α-cristobalite SiO2(101) with a single-silanol density of 4.9 nm⁻², band of the O-H stretch of hydrogen-bonded OH bonded to Si (one mode per cell) at the reacting site after the step O-H* + MoCl5 → O-MoCl4* + HCl, cell area 1.6 nm² by r²SCAN+rVV10 (remark: the product may have lower forms) => ⟨d⟩ of the stretching bonds 0.969 Å, Cartesian interatomic force constant along the bond 45.3 eV/Å², hydrogen-bonded H···Cl separation 2.27 Å